According to HSE06, K3YPu2Te6 (potassium yttrium plutonium telluride) (space group C2/m, No. 12) has a theoretical E_gap of 2.06 eV.
At the r2SCAN+U level, MnTa2O6 (manganese tantalum oxide) (space group P-31m, No. 162) shows an average Bader volume per Mn atom of 10.6 Å3, an average Bader volume per Ta atom of 9.0 Å3 and an average Bader volume per O atom of 13.4 Å3.